We ran HSE06 on the (110) face of tetragonal ordered GaP0.5Sb0.5 (I-42d, #122) (16.3 Å thick) and found that its surface energy is 0.7 J m-2.